| formula | space group | case | method | total spin-up minus spin-down population of the C atoms [electrons] | total spin-up minus spin-down population of the Mg atoms [electrons] | total spin-up minus spin-down population of the N atoms [electrons] | total spin-up minus spin-down population of the Si atoms [electrons] |
|---|---|---|---|---|---|---|---|
| beta-Si3N4 | P63/m | C on N's site next to Mg on Si's site, charge 0, spin 1/2, on the N site with 3 Si at a mean 1.73 Å, about C1 symmetry | r2SCAN on HSE06 geometries | 0.67 | 0.05 | 0.23 | 0.05 |